Compound  Case  Functional  Vacuum-level shift ΔE_vac from the unmodified surface, with the slab-interior potential as reference [eV]
β-Si3N4(0001) surface bearing 6.0 NH2 and 6.0 NH per nm², with 0.7 HF per nm² adsorbed  1.50 nm² supercell  rev-vdW-DF2//r2SCAN+rVV10  0.25